Within HSE06-D3(BJ)//r2SCAN+rVV10, the reaction O-SiH2(NEt2)* → O-SiH2(NHEt)* + CH2=CH2 (alkene elimination; following O-H* + SiH2(NEt2)2 → O-SiH2(NEt2)* + HNEt2; the grafted Si is bonded to one O of the surface) on amorphous SiO₂ with 4.1 OH/nm² (1.45 nm² surface cell) (remark: not checked against measurements; one patch of a glass that a learned potential made) is found to have an activation barrier of 2.11 eV and a reverse barrier (from the adsorbed products) of 1.18 eV.
Within CCSD(T)//PBE0-D3(BJ), the gas-phase reaction AsH2(SiMe3) → AsH + SiHMe3 (remark: not checked against measurements) is found to have a reaction enthalpy at 298 K of 181.9 kJ/mol.
substitutional Ti at the Ni site of the Σ5 (310)[001] symmetric tilt grain boundary in CsCl-type NiAl (solute concentration at the boundary of 1 atom/0.78 nm²) was studied in DFT-r2SCAN (remark: not checked against measurements; the host has moments that may be an artifact), where its Rice-Wang change in the work of separation per solute atom (negative if embrittling) (solute at its most stable site on either fracture surface) equals -0.15 eV, its change in the work of separation per area (solute at its most stable site on either fracture surface) equals -0.03 J/m² and its free-surface segregation energy from a substitutional site in bulk NiAl (negative if bound) (solute at its most stable site on either fracture surface) equals -1.82 eV.
3-hexyne adsorbed on clean (001) surface of C54-type TiSi₂ (1.57 nm² supercell) was studied in transition-state theory on r2SCAN+rVV10 (remark: not checked against measurements; the adsorbed molecule has a nearly broken bond; the slab has a lower form), where its Arrhenius activation energy of molecular desorption (250 °C) equals 3.00 eV, its log10 of the prefactor of molecular desorption in s⁻¹ (250 °C) equals 20.0, its log10 of the rate constant of molecular desorption in s⁻¹ (150 °C) equals -15.8, its log10 of the rate constant of molecular desorption in s⁻¹ (250 °C) equals -8.9, its log10 of the rate constant of molecular desorption in s⁻¹ (350 °C) equals -4.3 and its log10 of the rate constant of molecular desorption in s⁻¹ (450 °C) equals -1.0.
Within DFT-r2SCAN, P at the O position (P_O) in m-HfO₂ (O site type: 3 × Hf at mean 2.08 Å, spin polarization 0 μB at q = +3 and 1 μB at q = +2, metastable minimum used for q = +3) (remark: it has rearranged away from the named sites; one charge is never the lowest (negative U); the host also self-traps holes; such energies were too low in their lab check) is found to have a vertical emission energy if radiative (hole capture at charge +2) of 0.33 eV and a vertical photoionization energy (hole release from charge +3) of 3.65 eV.
the gas-phase dissociation Zr(OMe)3 → Zr(OMe)2 + OCH3 was studied in B2GP-PLYP-D3(BJ)//ωB97X-D3(BJ) (remark: not checked against measurements; a ground state's spin is unsure), where its bond dissociation energy at 0 K equals 5.27 eV.
Si-alloyed anatase TiO₂ with 1 Si on the Ti sublattice per 16 formula units (P4̄m2 structure at its equilibrium lattice parameters) was studied in r2SCAN+rVV10 (remark: not checked against measurements), where its mean bond length of Ti equals 1.942 Å, its effective coordination number of Ti equals 5.9, its mean bond length of Si equals 1.807 Å and its effective coordination number of Si equals 6.
the Al-rich anti-phase boundary on the (1 1 1) plane with translation vector 1/2[1 1̄ 1] in RuAl (CsCl structure) was studied in PBEsol + Landauer transport (remark: the same calculation in r2SCAN missed its lab check on pure metals' clean boundaries), where its specific resistance equals 1.25 fΩ m², its mean electron reflection probability equals 63.2 % and its Landauer conductance per area equals 0.5070 ×10¹⁵ S/m².
HBr on the Al-terminated (110) surface of Al₃Ti was studied in r2SCAN+rVV10//rev-vdW-DF2 (remark: the same calculation in rev-vdW-DF2 missed its lab check on binding energies), where its harmonic free energy of adsorption at 10 Pa (200 °C) equals 0.73 eV, its harmonic free energy of adsorption at 10 Pa (300 °C) equals 0.93 eV and its harmonic free energy of adsorption at 10 Pa (400 °C) equals 1.13 eV.
Hf(NMe2)4 adsorbed on bare TiN(111), ending in Ti (undissociated, 0.68 molecules/nm²) was studied in r2SCAN+rVV10 (remark: the slab's magnetism is unchecked; the slab's magnetism is probably much exaggerated; at best metastable, as a reacted form is lower in r2SCAN+rVV10), where its shortest bond from adsorbate N to surface Ti equals 2.25 Å, its largest change in Hf-N bond length on adsorption equals 0.159 Å, its largest change in C-N bond length on adsorption equals 0.024 Å and its largest change in C-H bond length on adsorption equals 0.017 Å.
Within r2SCAN+rVV10, gadolinium-doped tetragonal Hf₀.₂₅Zr₀.₇₅O₂ (space group P42/nmc) with Gd on 12.5% of its cation sites and compensating vacancies on 3.12% of its O sites (fully relaxed Zr₂₁Hf₇Gd₄O₆₂ supercell, one special quasi-random structure) (remark: not checked against measurements; the tetragonal cell is distorted, and is tetragonal only on average) is found to have a Hill bulk modulus of 191 GPa and a Hill shear modulus of 54 GPa.
interstitial H in amorphous In-Ga-Zn oxide (In:Ga:Zn = 1:3:2) (charge +1, as a hydroxyl whose O is bonded to Ga at 1.91 Å, Ga at 1.94 Å, with the next O 1.67 Å from H) was studied in DFT-r2SCAN (remark: a learned potential made the glass; this method's wavenumbers just missed their lab check), where its harmonic O-H stretch wavenumber equals 3069 cm-1, its O-H bond length equals 0.997 Å and its Bader charge of H equals 0.63 e.
the gas-phase dissociative electron attachment e⁻ + TeH(iPr) → Te(iPr) + H⁻ was studied in PBE0-D3(BJ)//ωB97X-D3(BJ) (remark: not checked against measurements; a structure keeps a stray imaginary mode), where its thermochemical threshold energy at 0 K equals 2.06 eV.
Within DFT-r2SCAN, an O atom (bonded to 2 Ga and 1 Zn; 2.81 Å from the defect) at an O vacancy holding one H (charge -1; as H on metal; the missing O was bonded to 2 Ga and 1 Zn; nearest metals Ga at 2.0 Å, Ga at 2.2 Å, In at 2.6 Å, Zn at 2.6 Å and Ga at 3.3 Å) in low-density a-InGaZnO₄ (ρ = 5.24 g/cm³) (remark: not checked against measurements; a learned potential made the glass; it may ionize in a larger cell; metals trap two of the electrons, and in HSE06 such forms are almost never as stable as charge +1; without the cell's charged background, about 0.2 eV higher per unit of positive charge; with the core hole its sign may differ) is found to have an initial-state O 1s binding-energy shift (relative to its element's mean in the defect-free film) of 0.26 eV and an initial-state O 1s binding-energy shift (relative to the same atom without the defect) of 0.01 eV.
Within DFT-r2SCAN, an In atom (bonded to 6 O; 2.88 Å from the defect) at interstitial H (charge -1; as H on metal; nearest metals In at 1.9 Å, In at 2.3 Å, In at 2.9 Å, Ga at 3.1 Å and Ga at 3.4 Å) in amorphous oxide with a metal composition of In:Ga:Zn = 10:1:1 (remark: not checked against measurements; a learned potential made the glass; usually not the lowest form at this charge; without the cell's charged background, about 0.2 eV higher per unit of positive charge; with the core hole its sign may differ) is found to have an initial-state In 1s binding-energy shift (relative to its element's mean in the defect-free film) of 0.24 eV and an initial-state In 1s binding-energy shift (relative to the same atom without the defect) of 0.12 eV.
An O atom (bonded to 1 Ga and 3 Zn at 1.87 to 2.09 Å) in amorphous oxide with a metal composition of In:Ga:Zn = 1:1:2 (quenched sample no. 5, free of defects) was studied in HSE06 on r2SCAN geometries (remark: such values missed their lab check; a learned potential made the glass), where its quadrupole coupling C_Q of ¹⁷O equals 2.69 MHz.
Within CCSD(T)//ωB97X-D3(BJ), the gas-phase dissociative electron attachment e⁻ + CF3CF2CH3 → CH3CF2⁻ + CF3 (parent molecule: 1,1,1,2,2-pentafluoropropane) (remark: not checked against measurements) is found to have a thermochemical threshold energy at 0 K of 3.43 eV.
Within LC-ωPBE-D3(BJ)/SMD//B3LYP-D4 with no outer waters, the aqueous conversion of [Hg(NH3)2(H2O)3]²⁺ (trigonal bipyramidal, singlet) to [Hg(NH3)2(H2O)]²⁺ (T-shaped, singlet) (balanced by liquid water) (remark: not checked against measurements) is found to have a standard Gibbs energy change at 25 °C of -12.2 kJ/mol.
Within r2SCAN+rVV10, anatase TiO2 with 4 Mg for Ti and 8 Ta for Ti in 12 formula units (lowest arrangement found, stress-free, space group P-1, the ideal anatase cell's axes a ≤ b) (remark: this method missed its lab check) is found to have a soft-mode frequency along a of 77 cm-1, a soft-mode frequency along b of 132 cm-1, a soft-mode frequency along c of 345 cm-1, a soft-mode share of the ionic permittivity along a of 0.14, a soft-mode share of the ionic permittivity along b of 0.25 and a soft-mode share of the ionic permittivity along c of 0.11.
Within PBE0-D3(BJ), the gas-phase reaction Al(Me-amd)(C2H5)2 → AlH(Me-amd)(C2H5) + C2H4 (Me-amd: N,N'-dimethylacetamidinate) (remark: the same calculation in ωB97M-V missed its lab check) is found to have a reaction enthalpy at 298 K of 134.0 kJ/mol and a reaction entropy at 298 K and 1 bar of 156 J/(mol K).
Within HSE06 ΔSCF on r2SCAN geometries, a F–O defect pair (F_S–O_S) in 2H-MoS₂ (2H polytype, at the measured lattice, charge +1, atom: Mo with 1 O at 2.04 Å, 1 F at 2.22 Å and 4 S at 2.38 Å, 2.0 Å from the defect) (remark: such values missed their lab check, which had only other elements) is found to have a core-level Mo 3d binding-energy shift (relative to the perfect crystal) of 1.01 eV.
Within PBEsol on HSE06 geometries, Zn on Al's site in alpha-Al2O3 (R-3c) (charge +1, spin 1, about C3 symmetry, nucleus: O with 3 Al at 1.85 to 1.96 Å and 1 Zn at 1.93 Å, 2.71 Å from the atom with the most spin, mean of 3 alike) is found to have an isotropic ¹⁷O hyperfine coupling a of -6.65 MHz, an axial ¹⁷O hyperfine coupling b (A∥ = a + 2b) of -12.5 MHz, a quadrupole coupling eQVzz/h of ¹⁷O of -4.01 MHz and a net spin on the atom (in its Voronoi cell) of 0.151 electrons.
the reaction CO2* → CO* + O* on Al/Sc-terminated Al3Sc(111) was studied in r2SCAN+rVV10//rev-vdW-DF2 (remark: the same calculation in rev-vdW-DF2 missed its lab check), where its activation barrier from the adsorbed reactant equals 0.37 eV and its energy of the transition state relative to the gas-phase reactant equals -0.95 eV.
Within r2SCAN+rVV10, a 4-atom Ir cluster on the bare MgO(100) surface (lowest-energy non-flat-lying structure) is found to have a shortest Ir-Ir distance within the cluster of 2.30 Å, a shortest distance to a surface O atom of 2.05 Å, a net Bader charge on the cluster of -0.51 e, a net Hirshfeld spin moment on the cluster of 2.0 μB and an adhesion energy against the free cluster frozen in this shape (positive if bound) of 3.86 eV.